According to r2SCAN meta-GGA, the neutral point defect Inᵢ in trigonal InAs in P3m1, No. 156 (in the arsenic-rich limit, using a cell of 36 atoms) (remark: doubtful: it includes the strain energy of another functional's geometry) has an E_form of 3.05 eV.
According to DFT (PBE), a (001)-oriented FeB-type TiSi surface (thickness t = 5.0 Å) has a work function φ of 4.30 eV.